amorphous InGaZnO4 of low density (5.53 g/cm³), O atom (bonded to 1 In, 2 Ga and 1 Zn; 3.73 Å from the defect) at interstitial H (charge -1; as a hydroxyl; nearest metals Zn at 2.4 Å, Zn at 2.5 Å, Zn at 2.6 Å, In at 3.3 Å and Ga at 3.4 Å) by HSE06 on r2SCAN geometries (remark: such values missed their lab check; a learned potential made the glass; it may ionize in a larger cell; metals trap two of the electrons, and in HSE06 such forms are almost never as stable as charge +1; includes a lasting rearrangement of the glass) → C_Q(¹⁷O) 2.80 MHz